First-principles data

At the hybrid DFT (HSE06) level, Ta$_3$NbSn$_2$Se$_{12}$ (P1) shows a heat of formation of -0.60 eV per atom.